r2SCAN+D3(BJ)-ATM run on Ga4CO4 [I-4] finished: direction-averaged optical dielectric constant = 4.087, isotropically averaged refractive index n(λ → ∞) = 2.022, double refraction (ne − no) = 0.043
HISS run on NaAg2InCl6 [R3], ε_biax = -4.5% in the (0001) plane, all other strains zero finished: calculated band gap = 4.19 eV